rhombohedral TaHf₂Se₆ [R3̄, no. 148], free-standing 2D crystal, 2 layers thick by rVV10 => DOS within ~0.2 eV of E_F 0.438 states/eV per atom
tetragonal GaZnAu₂Sr [I4̄m2, no. 119], (100) surface plane, 12.9 Å thick film by DFT (PBEsol) => DOS within ~0.2 eV of E_F 0.460 states/eV per atom
tetragonal CoRh₂Mo [I4/mmm, no. 139], (100) surface plane, 5.6 Å thick film by DFT (PBEsol) => DOS within ~0.2 eV of E_F 1.688 states/eV per atom, near-E_F spin polarization -21.58 %, maximum site-projected spin moment 1.504 μ_B
hexagonal Pt₂SrSi [P6₂22, no. 180], (112̄0) surface plane, 7.2 Å thick film by MS0 => DOS within ~0.2 eV of E_F 0.480 states/eV per atom